First-principles data

Compound; Space group; Theory; DOS(EF) (with SOC) [per eV per atom]
monoclinic Au8GaGe2; No. 10; r2SCAN; 0.32